r2SCAN+rVV10 predicts that a Zr atom (bonded to 4 I, and to 3 Cu of the surface) of intact adsorbed ZrI4 on Cu(111) (clean surface) (coverage 1.14 per nm²) has a Zr-I bond length (min) of 2.87 Å, a length of the longest zirconium–iodine bond of 2.94 Å, a shortest Zr–Cu bond length to the surface of 2.40 Å, a Zr-Cu bond length to surface (max) of 3.23 Å and a z − z(top heavy atom of the adsorbate-free surface) of 2.2 Å.
detailed balance with unit sticking on r2SCAN+rVV10//rev-vdW-DF2 predicts that Ta((CH3)3CN)(N(CH3)2)3 adsorbed on Si-terminated TaSi2(10-12) (remark: the same calculation in rev-vdW-DF2 missed its lab check on binding energies) has a lg(k_des/s⁻¹) at T = 200 °C of -3.9, a lg(k_des/s⁻¹) at T = 300 °C of 0.6 and a lg(k_des/s⁻¹) at T = 400 °C of 3.7.